## monoclinic AlInBP3 in Cm, no. 8
GGA-PBEsol results
mh* (harmonic average over directions): 0.275 m_0
G_VRH: 53.95 GPa
isotropic Young's modulus in the Voigt–Reuss–Hill (VRH) scheme: 136.0 GPa
Poisson's ratio from the Hill-averaged bulk and shear moduli: 0.260
Vickers hardness HV from an empirical formula: 8.147 GPa

## orthorhombic ZnInTlSiTe4 in I222, no. 23
vdW-DF-cx results
remark: doubtful: the cell and its end members may not have kept one structure
mixing energy relative to Tl2ZnSiTe4 and In2ZnSiTe4 in the I-42m structure: 1.422 meV atom⁻¹

## orthorhombic vanadium molybdenum oxide (V2MoO8) in Cmm2, no. 35, -1.5% [010] uniaxial strain
HSE12 results
calculated VBM–CBM gap: 2.72 eV

## cubic Fe-Ni compound FeNi7 in Fm-3m, no. 225, using the FePd7 cell parameters
MACE-MPA-0 (machine-learned potential) results
lowest Γ-point phonon frequency excluding acoustic modes (imaginary reported as negative): 38.79 cm⁻¹

## 1T-niobium(IV) selenide
GFN1-xTB (tight binding) results
calculated VBM–CBM gap: 0.00 eV
experiment: NbSe2 (trigonal prismatic polymorph): band gap 0 eV (a metal, no gap)

## Ca2CuZn6 in P-3m1
GGA-PBEsol results
E_form: -0.19 eV/atom

## tetragonal Rh-Ni compound Rh5Ni in P4/mmm, no. 123, P = 4 GPa
HSE06 results
average volume per atom: 12.8 Å3/atom

## PbFCl-type SrFI
LDA results
average volume per atom: 24.3 Å3/atom